Calculated properties

We ran DFT (PBE) on CaCdSn2 [P4/mmm, No. 123] and found that its N(E) within ~0.2 eV of EF is 0.410 states/eV per atom.

We ran MACE-MPA-0 (machine-learned potential) on Ga2InO6Y [R3, No. 146] and found that its elastic stiffness coefficient c44 is 57.11 GPa, its Poisson's ratio (Voigt–Reuss–Hill average) is 0.304, its aggregate compressional wave velocity VP is 5.960 km/s, its aggregate shear-wave velocity VS is 3.163 km/s and its Debye temperature from elastic constants is 463.4 K.

When GeN2OSi [Cm, No. 8] (-2% axial strain in the [100] direction) is calculated with HSE06@PBE, the calculated direct gap Eg,dir is 4.963 eV.

We ran optB88-vdW on ordered Si0.5Ge0.5 [P63/mmc, No. 194] and found that its mean Fermi velocity ⟨vF⟩ is 11.56 10⁵ m/s and its energy relative to the Cm phase is 385.4 meV atom⁻¹.

When Co3CuNi2 [P-3m1, No. 164] is calculated with rev-vdW-DF2, the ΔEf is 0.01 eV atom⁻¹.

When tetragonal OSn (under biaxial strain of +0.5% in the (001) plane) is calculated with r2SCAN+rVV10, the E(ε) − E(0) is 0.384 meV atom⁻¹ and the direction-averaged in-plane stress σip (positive for tension) is 0.957 GPa.

We ran revPBE+D3(BJ) on Al2AsN [R3m, No. 160] and found that its cell volume per atom is 15.4 Å³/atom.

We ran GFN1-xTB (tight binding) on AlAsInP [Pmm2, No. 25] (under +5.4% shear between [100] and [010]) and found that its E(ε) − E(0) is 3.851 meV atom⁻¹ and its τ_shear is 0.958 GPa.

When MoSi6W2 [C222, No. 21] is calculated with DFT (PBEsol), the longest Si bond length in the first coordination shell is 2.672 Å.

We ran rSCAN on a 2D form of SSeSn (remark: doubtful) and found that its IP is 6.33 eV.

We ran PBE+D3(BJ) on Sb3ScSe4Te2 [R3m, No. 160] (+2% axial strain in the [0001] direction) and found that its calculated direct gap Eg,dir is 0.297 eV.

We ran LDA (VWN) on Ca3F8Pb [Pm-3m, No. 221] and found that its directionally averaged hole effective mass (harmonic mean) is 2.374 m_0.

When BaGe2HfIn [Cmmm, No. 65] is calculated with DFT (PBE), the ΔEf is -0.32 eV atom⁻¹.

When La2AuGe3Si3 [Amm2] (at 2 GPa) is calculated with DFT (PBE), the N(E) within ~0.2 eV of EF is 0.296 states/eV per atom.

We ran revTPSS on ordered Sn0.5Si0.5O2 [P21, No. 4] and found that its calculated band gap is 3.23 eV.

We ran DFT (PBE) on CoNi3Si6Ti2 [Amm2, No. 38] (+3% axial strain in the [001] direction) and found that its N(E) within ~0.4 eV of EF is 0.317 states/eV per atom.